With r2SCAN+rVV10, we obtain for the reaction Ru(acac)3 → C15H20O6Ru* + H* (by C-H scission; Ru(acac)3 = tris(acetylacetonato)ruthenium) on clean W(110) surface (1.48 nm² cell) (remark: crowded by its periodic images) a Bader charge on the reacting W atom in the transition state of 0.23 e, a Bader charge on the reacting C atom in the transition state of -0.17 e and a Bader charge on the reacting H atom in the transition state of -0.11 e.